Compound & System & Method & Remark & ΔEr averaged over coverage from 0 to this value [eV] \\
\hline
W(110), with half a layer of O in threefold hollows (2×1), after adsorbing 10.6 Cl per nm² & reaction Cl(g) → Cl(surface), 1.13 nm² cell & RPBE//r2SCAN+rVV10 & r2SCAN+rVV10 missed its lab check; a rebuilt layer, which a real surface needn't reach & -2.38 \\